Simulation summary

KLaMoO4 in P4/nmm was studied in PBEsol, where its minimum optical phonon frequency ω_min at the Γ point (imaginary modes negative) equals 52.71 1/cm. Within PET-OMAD-S+D3(BJ) (machine-learned potential), Cd5SSe2Te2 in Imm2 is found to have a minimum optical phonon frequency ω_min at the Γ point (imaginary modes negative) of 24.83 1/cm. Hf4MoTa5Si6 in P3 was studied in PET-OMAD-S (machine-learned potential), where its minimum optical phonon frequency ω_min at the Γ point (imaginary modes negative) equals 60.07 1/cm. low cristobalite (silicon(IV) oxide) (-0.75% (001) biaxial strain) was studied in PBEsol (remark: doubtful), where its minimum optical phonon frequency ω_min at the Γ point (imaginary modes negative) equals 35.34 1/cm. A two-dimensional crystal of MoTe2 (molybdenum(IV) telluride) was studied in LDA, where its minimum optical phonon frequency ω_min at the Γ point (imaginary modes negative) equals 119.9 1/cm. Within PBE+D3(BJ), wurtzite CdS in P63mc is found to have a minimum optical phonon frequency ω_min at the Γ point (imaginary modes negative) of 37.33 1/cm. Within PET-OMat-S (machine-learned potential), ZrMoN2 in P-3m1 is found to have a minimum optical phonon frequency ω_min at the Γ point (imaginary modes negative) of 145.1 1/cm. Ge3C in P63mc was studied in GFN1-xTB (tight binding), where its minimum optical phonon frequency ω_min at the Γ point (imaginary modes negative) equals 42.38 1/cm. Within PBEsol, La2O2Se (lanthanum oxyselenide) in P-3m1 is found to have a minimum optical phonon frequency ω_min at the Γ point (imaginary modes negative) of 104.6 1/cm, an average electronic part of the relative permittivity of 5.740, an orientationally averaged refractive index in the long-wavelength limit of 2.396 and a birefringence (ne − no) of 0.020. Al2NP in P3m1 (+2% (0001) biaxial strain) was studied in PET-MAD-S 1.6 (machine-learned potential), where its minimum optical phonon frequency ω_min at the Γ point (imaginary modes negative) equals 170.4 1/cm. Within PET-MAD-S 1.6 (machine-learned potential), TaSiC2 in P3m1 is found to have a minimum optical phonon frequency ω_min at the Γ point (imaginary modes negative) of 86.87 1/cm. Pb2MgS2Se in P-3m1 (+2% (0001) biaxial strain) was studied in rev-vdW-DF2 (remark: doubtful), where its minimum optical phonon frequency ω_min at the Γ point (imaginary modes negative) equals -247.7 1/cm. Within PBEsol, WZ gallium monoarsenide (-0.75% (0001) biaxial strain) is found to have a minimum optical phonon frequency ω_min at the Γ point (imaginary modes negative) of 52.71 1/cm. KAgCl2 (potassium dichloroargentate(I)) in P-3m1 was studied in PBEsol, where its minimum optical phonon frequency ω_min at the Γ point (imaginary modes negative) equals 67.44 1/cm. Within PET-MAD-S 1.6 (machine-learned potential), CsI (caesium iodide) in Fm-3m (+3% (001) biaxial strain, out-of-plane dimension fixed) is found to have a minimum optical phonon frequency ω_min at the Γ point (imaginary modes negative) of 49.32 1/cm. Al5InP6 in P31m was studied in r2SCAN, where its minimum optical phonon frequency ω_min at the Γ point (imaginary modes negative) equals 91.14 1/cm.